Calculated properties

Q: What does rev-vdW-DF2 give for an ordered monolayer of the alkyne C14H26 (R-C≡CH → RCC* + ½ H2, R = dodecyl) on adsorbate-free Cu(111) surface (5.21 molecules/nm², 2 per cell) (remark: this kind of calculation missed its lab check; such tilts were far too large)?
A: The average angle between the molecular tails and the surface normal is 30 deg.

Task: estimate the rev-vdW-DF2 result for an ordered monolayer of the thiol C8H18S (R-SH → RS* + H*, R = octyl, H* on a surface anion) on bare anatase TiO$_2$(101) slab (3.45 molecules/nm², 2 per cell) (remark: this kind of calculation missed its lab check; such tilts were far too large; protons moved, so the layer isn't quite the equation's product).
Answer: average angle between the molecular tails and the surface normal 50.5 deg

Q: What does rev-vdW-DF2 give for an ordered monolayer of the phosphonic acid C11H25O3P (R-PO(OH)2 → RPO3H* + H*, R = undecyl, H* on a surface anion) on clean monoclinic HfO$_2$(001) (2.53 molecules/nm², 2 per cell) (remark: this kind of calculation missed its lab check; such tilts were far too large; protons moved, so the layer isn't quite the equation's product; includes a rearrangement of the surface)?
A: The average angle between the molecular tails and the surface normal is 63.5 deg.